Within DFT (PBEsol), In$_2$Sc$_2$C (space group R$\bar{3}$m, No. 166) is found to have a calculated band gap of 0.00 eV.

ZnPbO$_2$ (space group P4mm, No. 99) (at the lattice parameters of SnZnO$_2$) was studied in LAK, where its calculated band gap equals 0.76 eV.

Within r2SCAN+rVV10, GaAlS$_3$ (space group R3m, No. 160) is found to have a calculated band gap of 0.85 eV.

CuRuMo (space group I4mm, No. 107) was studied in DFT (PBEsol), where its calculated band gap equals 0.00 eV.

Within optB88-vdW, δ-tungsten mononitride ([0001], [1$\bar{1}$00] shear strain component = +4.5%) is found to have a calculated band gap of 0.00 eV.

TaHfSe$_4$ (space group P$\bar{3}$m1, No. 164) (biaxially strained by +0.5% in the (0001) plane) was studied in r2SCAN+D3(BJ), where its calculated band gap equals 0.00 eV.

Within HSE06 hybrid DFT, Sc$_3$O (space group P6$_3$22, No. 182) (+1.5% biaxial strain parallel to (0001), zero out-of-plane strain) is found to have a calculated band gap of 0.00 eV.

Within DFT-LDA, Sn$_2$V$_2$S$_7$Se (space group P3m1, No. 156) is found to have a calculated band gap of 0.00 eV.

Cu$_3$Mn (space group Pm$\bar{3}$m, No. 221) was studied in PBEsol+DMFT (remark: not the ground state), where its calculated band gap equals 0.00 eV.

ZrTiS4 (space group P2/m) (-1.5% biaxial strain in the (100) plane) was studied in M08-SO, where its calculated band gap equals 3.23 eV.

Within HSE06 hybrid DFT, Mo$_4$Cr$_3$Nb$_2$ (space group P$\bar{3}$m1, No. 164) is found to have a calculated band gap of 0.00 eV.

Zr$_3$Pb$_2$O$_8$ (space group C2/m, No. 12) (+1.5% biaxial strain parallel to (010), zero out-of-plane strain) was studied in MN12-SX, where its calculated band gap equals 4.36 eV.